First-principles data

Crystal	Space group	System	Method	Remark	Result
orthorhombic (Pca2_1) Hf0.5Zr0.5O2(001) ferroelectric capacitor with N-terminated VN(111) electrodes at zero bias	-	thickness: 8 cation planes, alloy: ordered, electrodes: VN (B1) strained to the film, model: abrupt single-domain, P reference: cubic fluorite	LDA on r²SCAN+rVV10 geometries	the same calculation in r2SCAN+rVV10 missed its lab check; an electrode reconstructed; sensitive to spin; includes any change in the interface's bonding	change in electron Schottky barrier height on polarization reversal (P away from minus toward the electrode) -0.94 eV
Ta2N	P-3m1, trigonal	randomly distributed Si_Ta substitutional defects, defect-to-lattice-site ratio 6.1:100, corresponding to 9% of the tantalum positions	DFT-PBEsol	many defects may have changed form on relaxing; a cell changed shape, which a film might not allow	N(E_F) 0.41 states/(eV atom)
clean TiN(100)	-	ordered monolayer of the carboxylic acid C11H5F17O2 (R-COOH → RCOO* + ½ H2, R = 1H,1H,2H,2H-perfluorodecyl), grafting density 2.8 molecules/nm², 1 per simulation cell	optB88-vdW on rev-vdW-DF2 geometries	not checked against measurements; noisy by about 0.05 eV	work function of the bare surface 3.20 eV
clean CoSi2(111) surface with Si–Co–Si trilayer termination	-	Si atom (in SiH3; bonded to 3 H, and to Co of the surface) of reacted SiH4 (split into SiH3 (on Co) and H (on Co and Si)), coverage = 0.91/nm2	r²SCAN on r²SCAN+rVV10 geometries	other products may be lower	ground-state q_Bader(Si) 1.97 e; net Bader charge of the core-ionized silicon atom, core-hole charge included 1.07 e; Bader electron gain ΔN of the adsorbate in response to core ionization (overestimates the transferred charge) 0.91
clean Ru(0001)	-	reaction Ru(tmm)(CO)3 → Ru(tmm)(CO)2* + CO* (Ru(tmm)(CO)3 = tricarbonyl(trimethylenemethane)ruthenium) at a full inhibitor layer of bis(dimethylamino)dimethylsilane (bound by SiMe2(NMe2)2 → SiC6H17N2* + ½ H2; 1.9 per nm²), in-plane cell area 1.57 nm², pressure of the gas 10 Pa	transition-state theory on optB88-vdW//r²SCAN+rVV10	not checked against measurements; from a constrained structure, not a true saddle; the inhibitors move aside, over an unknown barrier; the top may be a constrained point on the way into the layer; with estimated vibrations	log10 of the net turnover frequency in s⁻¹ at 150 °C, neglecting competing reactions -12.4; log10 of the net turnover frequency in s⁻¹ at 250 °C, neglecting competing reactions -10.4; log10 of the net turnover frequency in s⁻¹ at 350 °C, neglecting competing reactions -8.9
AlMe2Cl on the clean (110) surface of niobium	-	molecularly adsorbed at 0.81 per nm²	vdW-DF2	the same calculation in r2SCAN+rVV10 missed its lab check; at best metastable, as a reacted form is lower in r2SCAN+rVV10	adsorption energy relative to ½ [AlMe2Cl]2 -0.72 eV
monoclinic As2Se3	P21/c, monoclinic	O in an interstitial position	DD-RSH-CAM	a lower state may be missing; this method missed its lab check	(2-/0) thermodynamic transition level above the valence band edge 1.62 eV; (2-/0) thermodynamic transition level below the conduction band edge 0.57 eV
H-covered Si(001)-2×1	-	neutral Te atom on Si's site, 2.36 nm² cell	RPBE//r²SCAN+rVV10	r2SCAN+rVV10 missed its lab check	E_seg(9→1), top layer, negative = favourable -0.80 eV; second-layer (first subsurface layer) segregation energy, referenced to the ninth layer, negative if favourable -0.38 eV; ΔE(9→3) between dimer rows, negative when favorable -0.07 eV; E_seg, 9th → 4th layer, between dimer rows (negative if favorable) -0.11 eV; segregation energy from the ninth to the fourth atomic layer (under a dimer row), negative if favourable 0.20 eV; segregation energy from layer 9 to layer 6, negative if favorable 0.01 eV